Formula & Symmetry & Case & Theory & d(Ta–Ta) (most elongated Ta–Ta bond, tensile strain ε = 15%) [angstrom] & d(Ta–Ta) (most elongated Ta–Ta bond, tensile strain ε = 18%) [angstrom] \\
\hline
Ta & Im$\bar{3}$m & in uniaxial strain normal to (100), lateral lattice held & r2SCAN & 3.798 & 3.897 \\